First-principles data

| compound | symmetry | method | remark | result |
|---|---|---|---|---|
| SrPd$_2$Zn$_2$ | I4/mmm | r2SCAN+rVV10 | - | formation enthalpy -0.5 eV per atom |
| Fe$_7$Ga | Im$\bar{3}$m | DFT-r2SCAN | - | formation enthalpy -0.1 eV per atom |
| Sc$_4$O(041) slab | Cmce | DFT-r2SCAN | on (041), with the saddle 0.47 eV below the gas | ΔE‡_diss from NH$_3$(g) (r²SCAN) 0.00 eV |
| Sm$_2$Ir$_2$Ga | Immm | DFT-r2SCAN | - | density 12.02 g/cm^3; decomposition energy ΔE$_d$ (compound minus competing phases) -9 meV/atom; total DOS at the Fermi energy 0.52 per eV per atom |